Calculated properties

rock-salt CaO supercell with 1 of its 16 Ca atoms replaced by Be, R3m, stress-free, axes a_pc ≤ b_pc ≤ c_pc | r2SCAN+rVV10 (remark: not checked against measurements; includes local shifts around the defects) | average polar shift of Ca in the a direction: 0.031 Å | mean Ca polar displacement ⟨u_b⟩: 0.031 Å | average polar displacement of Ca along c: 0.031 Å | ionic polarisation using formal charges: 13.8 μC cm⁻²